{"compound": "AlN(10-10), with one OH on each top Al and one H on each top N", "system": "In atom (bonded to 3 C, and to O of the surface) of intact adsorbed InMe3, coverage 1.08 per nm²", "method": "r²SCAN on r²SCAN+rVV10 geometries", "remark": "the surface is metastable, as it has a lower form", "ground-state partial charge on In from Bader analysis [e]": 1.28, "net Bader charge of the core-ionized indium atom, core-hole charge included [e]": 1.65, "Bader electrons gained by the adsorbate upon core-hole creation (overestimates the charge transfer)": 0.11}
{"compound": "Co monomer on Mo(110) with a quarter of the first-layer atoms replaced by Ge", "method": "PBEsol", "remark": "not checked against measurements; the added element's arrangement is assumed", "hopping diffusion barrier E_hop along the lowest-barrier direction [eV]": 0.648, "activation energy for adatom exchange with a surface atom [eV]": 0.346}
{"compound": "otherwise H-saturated Ge(110)", "system": "reaction F* + H* → HF(g) (recombinative desorption) at two bonded surface atoms (Ge-F and Ge-H), surface cell area 1.36 nm²", "method": "transition-state theory on r²SCAN+rVV10", "remark": "this method missed its lab check on barriers", "base-10 logarithm of the barrier-crossing rate constant in s⁻¹ at 300 °C": -4.7, "base-10 logarithm of the barrier-crossing rate constant in s⁻¹ at 400 °C": -2.0, "base-10 logarithm of the barrier-crossing rate constant in s⁻¹ at 500 °C": -0.1}
{"compound": "SiCl2 surface species on tetragonal MoSi2(110) with Mo and Si in the outermost layer", "method": "optB88-vdW//rev-vdW-DF2", "remark": "the same calculation in rev-vdW-DF2 missed its lab check on binding energies", "harmonic free energy of adsorption at 10 Pa and 400 °C [eV]": -0.62}
{"compound": "B4 ZnO", "system": "complex of silver replacing zinc and lithium replacing zinc, most stable geometry for each charge state", "method": "DD-r²SCAN", "remark": "the pair may not be bound; not checked against measurements", "lowest eigenvalue of the elastic dipole tensor in charge state -2, with the Fermi level at the VBM (positive for lattice expansion) [eV]": 3.3, "intermediate principal value of the elastic dipole tensor (positive = expansive) for charge state -2, Fermi level at the VBM [eV]": 3.4, "largest elastic dipole eigenvalue at charge -2, Fermi energy at the valence-band maximum (positive if the lattice expands) [eV]": 4.0}
{"compound": "amorphous Si40O40N18C10H14 cell representing SiOCN with 11 at.% H", "system": "reaction Si-N + CH3OH → Si-OCH3 + H-N of one molecule with one Si-N bond, at the transition state, for one typical 1.74 Å Si–N bond, with the attacked Si bonded to 2 O and 2 N and the leaving N to 3 Si at 107° and 124° to the bond", "method": "r²SCAN+rVV10", "remark": "the glass is a bond-switching model", "partial charge of the attacked silicon from Bader analysis [e]": 3.17, "q_Bader(leaving N) [e]": -2.21, "Bader effective charge of the O atom originating from the molecule [e]": -1.27, "Bader charge on the transferred H atom [e]": 0.56}
{"compound": "interstitial H near the interface of amorphous Al2O3 on ZnO(11-20)", "system": "depth of 1.8 Å in amorphous Al2O3 from interface 1, 1 O neighbor(s) in charge state +1, 1 Al neighbor(s) in charge state -1", "method": "HSE06", "remark": "one site in one model; one charge is only metastable; not converged with the cell's size; this method missed its lab check", "+1/0 trap level above the ZnO valence band edge [eV]": 5.57, "(+1/0) charge transition level below the CBM of ZnO [eV]": -3.04, "+1/0 CTL referenced to the VBM of amorphous Al2O3 [eV]": 5.41, "EC − Et (+1/0, a-Al2O3) [eV]": 0.03, "+1/-1 trap level above the ZnO valence band edge [eV]": 3.64, "(+1/-1) charge transition level below the CBM of ZnO [eV]": -1.11}
{"compound": "Si", "space_group": "Fd-3m, cubic", "system": "As on Si's site at the 90° Shockley partial, Burgers vector 1/6⟨112⟩, line along ⟨110⟩, glide plane (111), core structure: glide set, with the single-period reconstruction, one defect per 15.4 Å of line", "method": "r²SCAN", "remark": "this method missed its lab check", "defect–dislocation binding energy for q = +1, positive for attraction [eV]": 0.15}